First-principles data

crystal; system; functional; remark; C_Q (e²qQ/h) of ¹¹⁵In [MHz]; η (EFG)
a-In-Zn-O (cation ratio In:Zn = 5:1); In atom (bonded to 6 O at 2.05 to 2.62 Å), defect-free, quenched sample 4; DFT-r2SCAN; "such values missed their lab check, which had only other elements; a learned potential made the glass"; 288; 0.84
amorphous mixed oxide of indium, gallium and zinc in the atomic proportions 10:1:1; "In atom (bonded to 6 O; to 5 O without the defect; 3.57 Å from the defect) at an O vacancy (charge 0; the missing O was bonded to 3 In; nearest metals In at 2.1 Å, In at 2.2 Å, In at 2.8 Å, In at 3.6 Å and In at 3.6 Å)"; DFT-r2SCAN; "such values missed their lab check, which had only other elements; a learned potential made the glass; it may ionize in a larger cell; includes a lasting rearrangement of the glass"; 220; 0.54